Computed values

At the PBEsol ΔSCF on r2SCAN+rVV10 geometries level, a surface Hf atom (bonded to 6 O, and to N of the adsorbate; 1.7 Å below the adsorbate-free surface's top heavy atom; one of 2 alike) beside intact adsorbed Zr(NMe2)4 on (1̄11)-oriented monoclinic HfO₂ after surface hydroxylation (2.3 × 10¹⁴ terminal and 2.3 × 10¹⁴ bridging OH groups/cm²) (θ = 0.76 nm⁻²) (remark: its lab check passed, but had no case like this; its calibration, in a metal, may not carry over; at best metastable, as a reacted form is lower; less sure for a transition metal in a compound) shows a Hf 4f7/2 core-level binding energy (CLBE, from the surface's pre-adsorption vacuum level, aligned to one measured peak) of 20.90 eV.